Ba2CuMgCr2F14 (space group C2/c); r2SCAN+U; mean Ba Bader volume: 22.9 Å3; mean Cu Bader volume: 9.0 Å3; mean Mg Bader volume: 5.1 Å3; mean Cr Bader volume: 7.4 Å3; mean F Bader volume: 13.2 Å3
Sr2PdCuAs4 (space group Amm2); r2SCAN; mean Sr Bader volume: 18.9 Å3; mean Pd Bader volume: 20.0 Å3; mean Cu Bader volume: 14.6 Å3; mean As Bader volume: 25.2 Å3
MnCuZn2 (space group P4/mmm); r2SCAN; mean Mn Bader volume: 13.2 Å3; mean Cu Bader volume: 12.8 Å3; mean Zn Bader volume: 13.8 Å3
TiCoIr6 (space group P4/mmm); r2SCAN; mean Ti Bader volume: 8.2 Å3; mean Co Bader volume: 9.3 Å3; mean Ir Bader volume: 15.7 Å3
La3Ni4Ga7 (space group C2/m); r2SCAN; mean La Bader volume: 21.0 Å3; mean Ni Bader volume: 16.5 Å3; mean Ga Bader volume: 17.9 Å3
Ag2Ta3TeS6 (space group Amm2); r2SCAN; mean Ag Bader volume: 21.4 Å3; mean Ta Bader volume: 12.9 Å3; mean Te Bader volume: 30.6 Å3; mean S Bader volume: 20.5 Å3
MnTaMoO6 (space group P4_2nm); r2SCAN+U; mean Mn Bader volume: 9.4 Å3; mean Ta Bader volume: 9.1 Å3; mean Mo Bader volume: 9.5 Å3; mean O Bader volume: 12.7 Å3
BaInSn4 (space group F-43m); r2SCAN; mean Ba Bader volume: 28.2 Å3; mean In Bader volume: 31.5 Å3; mean Sn Bader volume: 30.8 Å3
C15H16N2O2 (space group P21); r2SCAN+rVV10; mean C Bader volume: 9.6 Å3; mean H Bader volume: 6.3 Å3; mean O Bader volume: 16.4 Å3; mean N Bader volume: 13.1 Å3
Fe2Rh3Pd3 (space group Pmmm); r2SCAN; mean Fe Bader volume: 10.3 Å3; mean Rh Bader volume: 15.2 Å3; mean Pd Bader volume: 15.0 Å3
Ni14GeAs (space group P4/mmm); r2SCAN; mean Ni Bader volume: 10.5 Å3; mean Ge Bader volume: 12.5 Å3; mean As Bader volume: 13.8 Å3
TiIrTe4 (space group P2/m); r2SCAN+rVV10; mean Ti Bader volume: 10.8 Å3; mean Ir Bader volume: 19.7 Å3; mean Te Bader volume: 32.6 Å3